First-principles data

## YCu2O4 (I4_1/a), (001) plane strained biaxially by +1.5%
vdW-DF2 results
calculated band gap: 0.00 eV

## TiMo2Co (Imm2), spins 90° spiral
DFT-LDA results
net moment: 0.00 μB/atom

## Hf2Fe2In (P4/mbm)
MACE-MPA-0 (machine-learned potential) results
volume: 16.9 Å³/atom

## TiRh4Zn2Ge (P4/mmm), (001) plane strained biaxially by +2%
DFT (PBEsol) results
remark: doubtful
energy relative to the unstrained cell: 7.015 meV/atom

## Cu2InAlSe4 (Aem2)
HSE06 hybrid DFT results
calculated band gap: 0.70 eV

## MgHg2Be2Te5 (R3m)
r2SCAN meta-GGA results
lattice constant a: 4.369 Å
lattice constant c: 108.5 Å
density: 6.010 g/cm³
mean distance to the nearest neighbour: 2.607 Å
shortest distance from Mg to its first shell of neighbours: 2.735 Å
longest distance from Mg to its first shell of neighbours: 2.794 Å

## Cd3Zn4SSe6 (Cm)
DFT (PBEsol) results
volume: 24.2 Å³/atom

## Ba3Ga2O6 (I4/mmm), at p = 20 GPa
r2SCAN meta-GGA results
lattice constant a: 3.804 Å
lattice constant c: 20.60 Å
density: 7.213 g/cm³
mean distance to the nearest neighbour: 2.074 Å
shortest distance from Ba to its first shell of neighbours: 2.524 Å
longest distance from Ba to its first shell of neighbours: 2.761 Å

## HfTaSnSe6 (Cm), at p = 3 GPa
r²SCAN+D3(BJ) results
calculated band gap: 0.00 eV

## Ba2Sr2Se3Te (I4/mmm)
HSE06 hybrid DFT results
calculated smallest direct gap: 2.669 eV
hole mass (harmonic mean over directions): 0.435 m_e

## K2Ge2H4ICl (Pm)
HSE06 hybrid DFT results
remark: doubtful: it includes the strain energy of another functional's geometry
energy of formation: -0.45 eV/atom

## Ag2SiS3 (P21/c), +3% uniaxial strain along [010], other dimensions held
r2SCAN meta-GGA results
mean electron mass: 0.26 m_e

## SrSc2S3O (Cmc2_1), (001) plane strained biaxially by +0.75%
DD-RSH-CAM results
calculated band gap: 2.42 eV

## Ni4CuAgIn6 (P2/m)
r2SCAN meta-GGA results
volume: 18.1 Å³/atom

## SbInO3 (Cm)
MACE-MPA-0 (machine-learned potential) results
shear modulus (Hill average): 15.23 GPa
Young's modulus (Hill average): 42.30 GPa
Poisson's ratio (Hill average): 0.389
longitudinal speed of sound in a polycrystal: 3.831 km/s
transverse speed of sound in a polycrystal: 1.634 km/s
elastic Debye temperature: 215.7 K

## C10H6S2 (P-1)
rVV10 results
calculated smallest direct gap: 2.342 eV